Simulation summary

In2AlBP4 (#8) | PBEsol0 | theoretical bandgap energy 1.51 eV